Calculations on CdPaTaO6 (P-31c, trigonal) with r2SCAN yield a conduction-band effective mass of 18.00 m0. Calculations on Ce3BeCrS7 (P63) with r2SCAN yield a conduction-band effective mass of 5.00 m0. Calculations on SrPtH2Cl8 (P-1, triclinic) with r2SCAN+rVV10 yield a conduction-band effective mass of 2.20 m0. With r2SCAN+rVV10, we obtain for Na2In2Te3S (C2, monoclinic) a conduction-band effective mass of 0.25 m0. Calculations on Sr2Ta2O7 (Fd-3m) with r2SCAN yield a conduction-band effective mass of 0.90 m0. With r2SCAN, we obtain for La4Rh4O11 (Pm, monoclinic) a conduction-band effective mass of 0.28 m0. Calculations on CsTlFe2Br8 (P-1, triclinic) with r2SCAN+U+rVV10 yield a conduction-band effective mass of 24.00 m0. Calculations on CsGaGeO4 (P63) with r2SCAN yield a conduction-band effective mass of 0.40 m0. With r2SCAN, we obtain for Rb2HgGeO4 (I-4, tetragonal) a conduction-band effective mass of 0.44 m0. With r2SCAN+rVV10, we obtain for RbAuPaTe3 (Cmcm, orthorhombic) a conduction-band effective mass of 6.50 m0. Calculations on Cs2AgBr3Cl (Amm2, orthorhombic) with r2SCAN+rVV10 yield a conduction-band effective mass of 7.40 m0. Calculations on Sr2MgMoN4 (Pmmn, orthorhombic) with r2SCAN yield a conduction-band effective mass of 0.91 m0. With r2SCAN+rVV10, we obtain for C8H5NiS3Se2 (P21) a conduction-band effective mass of 13.00 m0. Calculations on C4H10N4O6 (P21/c, monoclinic) with r2SCAN+rVV10 yield a conduction-band effective mass of 10.00 m0. Calculations on Na2CoGeO4 (Pc, monoclinic) with r2SCAN+U yield a conduction-band effective mass of 0.39 m0. Calculations on K2CdUS4 (P2/m, monoclinic) with r2SCAN+rVV10 yield a conduction-band effective mass of 4.80 m0. With r2SCAN, we obtain for double perovskite Ba2SmSbO6 a conduction-band effective mass of 0.41 m0. Calculations on AuAlTe2 (P-1, triclinic) with r2SCAN+rVV10 yield a conduction-band effective mass of 0.39 m0. With r2SCAN+U, we obtain for AgCr(SeO3)2 (Pna21, orthorhombic) a conduction-band effective mass of 1.10 m0. Calculations on C11H14Cl2N2Sn (P-1) with r2SCAN+rVV10 yield a conduction-band effective mass of 1.90 m0. Calculations on HgMn4Cl8 (C2/m, monoclinic) with r2SCAN+U yield a conduction-band effective mass of 2.50 m0. Calculations on K2CdGeSe4 (I-4, tetragonal) with r2SCAN+rVV10 yield a conduction-band effective mass of 0.32 m0. With r2SCAN, we obtain for rutile HfO2 a conduction-band effective mass of 0.89 m0. With r2SCAN+U, we obtain for Co2PaOsO8 (Cmmm, orthorhombic) a conduction-band effective mass of 1.80 m0. Calculations on SrHgCd2F8 (Pmmm, orthorhombic) with r2SCAN yield a conduction-band effective mass of 0.51 m0. With r2SCAN, we obtain for Ba3CuPu2O9 (C2/m, monoclinic) a conduction-band effective mass of 36.00 m0. With r2SCAN, we obtain for BaBeUS4 (P21/m, monoclinic) a conduction-band effective mass of 6.00 m0. With r2SCAN+rVV10, we obtain for KCa2PuBr8 (P2/m, monoclinic) a conduction-band effective mass of 33.00 m0. With r2SCAN+rVV10, we obtain for TlBaPSe4 (P21/m) a conduction-band effective mass of 0.59 m0. With r2SCAN+rVV10, we obtain for C44H30N4 (P-1) a conduction-band effective mass of 4.80 m0. With r2SCAN, we obtain for Ba2Pb (Pnma, orthorhombic) a conduction-band effective mass of 0.31 m0. Calculations on BaCo(AsO4)2 (R-3, rhombohedral) with r2SCAN+U yield a conduction-band effective mass of 12.00 m0.